{"formula": "Sr₂PbHfO₆", "sg": "Fm3̄m", "xc": "LDA", "formation energy [eV per atom]": -2.89}
{"formula": "AgInTe2", "sg": "I-42d", "xc": "r²SCAN", "formation energy [eV per atom]": -0.38, "measured": "formation enthalpy = -123 kJ/mol"}
{"formula": "LaB₃C₃", "sg": "R3m", "xc": "PBEsol", "formation energy [eV per atom]": -0.11}
{"formula": "MoBiBr", "sg": "P-6m2", "xc": "LDA", "formation energy [eV per atom]": 0.13}
{"formula": "In₂AlGaSb₃As", "sg": "Cm", "xc": "PET-OMat-S (machine-learned potential)", "formation energy [eV per atom]": -0.16}
{"formula": "PdNi", "sg": "R3̄m", "case": "started as R-3m", "xc": "SevenNet-l3i5 (machine-learned potential)", "formation energy [eV per atom]": 0.09}
{"formula": "Ga₆N₅P", "sg": "P3m1", "xc": "PBE+D4", "remark": "doubtful: it includes the strain energy of another functional's geometry", "formation energy [eV per atom]": -0.47}
{"formula": "LuCuNBr", "sg": "P3m1", "xc": "PBE", "remark": "doubtful: it includes the strain energy of another functional's geometry", "formation energy [eV per atom]": -0.90}
{"formula": "HfZrTi2Se8", "sg": "Amm2", "xc": "PBE", "formation energy [eV per atom]": -0.89}
{"formula": "Fe₃NiSi₈", "sg": "Pmmm", "xc": "PBEsol", "formation energy [eV per atom]": -0.44}
{"formula": "orthorhombic PdSi", "xc": "PET-OMat-S (machine-learned potential)", "formation energy [eV per atom]": -0.53, "measured": "formation enthalpy = -57.8 kJ/mol"}
{"formula": "ZnTe", "sg": "F-43m", "xc": "PBE", "formation energy [eV per atom]": -0.46, "measured": "formation enthalpy = -120 kJ/mol (cubic)"}
{"formula": "NiW3", "sg": "Fm-3m", "xc": "PBE", "remark": "doubtful: it includes the strain energy of another functional's geometry", "formation energy [eV per atom]": 0.30}
{"formula": "RbBaI₃", "sg": "Pnma", "xc": "PET-OMAD-S+D3(BJ) (machine-learned potential)", "formation energy [eV per atom]": -2.01}
{"formula": "RbLuAsI", "sg": "R3m", "xc": "SCAN", "formation energy [eV per atom]": -1.36}
{"formula": "NbTi₃Si₂Ge₂", "sg": "Pmmm", "xc": "PET-OMat-S (machine-learned potential)", "formation energy [eV per atom]": -0.43}
{"formula": "InAlO3", "sg": "I4/mcm", "xc": "r²SCAN", "formation energy [eV per atom]": -2.38}
{"formula": "Ge₂Al₂O₅", "sg": "P3̄m1", "xc": "r²SCAN", "remark": "doubtful: it includes the strain energy of another functional's geometry", "formation energy [eV per atom]": -1.80}
{"formula": "In₆AlN₇", "sg": "C2/m", "xc": "LDA", "remark": "doubtful: it includes the strain energy of another functional's geometry", "formation energy [eV per atom]": -0.37}
{"formula": "Cd₃SnS₂Te₂", "sg": "P4/mmm", "xc": "r²SCAN", "formation energy [eV per atom]": -0.43}
{"formula": "AgIn₂Sn", "sg": "R3m", "xc": "SevenNet-l3i5 (machine-learned potential)", "formation energy [eV per atom]": 0.05}
{"formula": "Cd₂Zn₂S₃Se", "sg": "P3m1", "xc": "PBEsol", "formation energy [eV per atom]": -0.66}
{"formula": "ScYO₃", "sg": "P3m1", "xc": "PBE", "formation energy [eV per atom]": -3.46}
{"formula": "CoMnVS4", "sg": "Imma", "xc": "WC", "remark": "doubtful: it includes the strain energy of another functional's geometry", "formation energy [eV per atom]": -0.63}
{"formula": "ZrSiC₂", "sg": "R3m", "xc": "MACE-MPA-0 (machine-learned potential)", "formation energy [eV per atom]": 0.14}
{"formula": "half-Heusler HfNiSi", "xc": "r²SCAN", "remark": "doubtful: it includes the strain energy of another functional's geometry", "formation energy [eV per atom]": -0.85}
{"formula": "orthorhombic MgGeN2", "sg": "Pna21", "xc": "PBE", "formation energy [eV per atom]": -0.55}
{"formula": "PbCaCu₂Se₄", "sg": "P4/mmm", "xc": "PBE", "formation energy [eV per atom]": -0.55}
{"formula": "ZrCoH3", "sg": "Cmcm", "case": "spins ferromagnetic", "xc": "PBE", "remark": "doubtful: it includes the strain energy of another functional's geometry", "formation energy [eV per atom]": -0.40}
{"formula": "Sc5YN6", "sg": "C2/m", "xc": "vdW-DF", "remark": "doubtful: it includes the strain energy of another functional's geometry", "formation energy [eV per atom]": -2.15}
{"formula": "In₄Ga₄As₇Sb", "sg": "Amm2", "xc": "PBEsol", "formation energy [eV per atom]": -0.20}
{"formula": "Li₂La₂GaSi₂", "sg": "Cmc2₁", "xc": "PET-OMat-S (machine-learned potential)", "formation energy [eV per atom]": -0.58}